DFT results

At the HSE06 with spin-orbit coupling where it matters, at 300 K level, AsTeSe2 [P1] shows an electron density-of-states effective mass (HSE06) of 0.61 m_e.
At the HSE06 with spin-orbit coupling where it matters, at 300 K level, orthorhombic FeBrCl [No. 36] (carriers: electrons) (remark: without spin-orbit coupling) shows an electron density-of-states effective mass (HSE06) of 2.89 m_e.
According to HSE06 with spin-orbit coupling where it matters, at 300 K, orthorhombic ZnAlAsS [No. 31] has an electron density-of-states effective mass (HSE06) of 0.34 m_e.
At the HSE06 with spin-orbit coupling where it matters, at 300 K level, orthorhombic Ga5P3Se3 [No. 25] shows an electron density-of-states effective mass (HSE06) of 0.24 m_e.
At the HSE06 with spin-orbit coupling where it matters, at 300 K level, tetragonal K2Zn6O7 [No. 136] shows an electron density-of-states effective mass (HSE06) of 0.31 m_e.
According to HSE06 with spin-orbit coupling where it matters, at 300 K, orthorhombic Zn2PN3 [No. 36] has an electron density-of-states effective mass (HSE06) of 0.34 m_e.
At the HSE06 with spin-orbit coupling where it matters, at 300 K level, chalcopyrite BeSnAs2 shows an electron density-of-states effective mass (HSE06) of 0.69 m_e.
At the HSE06 with spin-orbit coupling where it matters, at 300 K level, trigonal CaZn2As2 [No. 164] (carriers: electrons) shows an electron density-of-states effective mass (HSE06) of 0.39 m_e.
At the HSE06 with spin-orbit coupling where it matters, at 300 K level, orthorhombic GaGeI [No. 63] shows an electron density-of-states effective mass (HSE06) of 0.56 m_e.
According to HSE06 with spin-orbit coupling where it matters, at 300 K, tetragonal ZnIn2GeP4 [No. 121] has an electron density-of-states effective mass (HSE06) of 0.37 m_e.
At the HSE06 with spin-orbit coupling where it matters, at 300 K level, thortveitite-type indium disilicate shows an electron density-of-states effective mass (HSE06) of 0.39 m_e.
According to HSE06 with spin-orbit coupling where it matters, at 300 K, AgZn2InS4 [I-4] has an electron density-of-states effective mass (HSE06) of 0.19 m_e.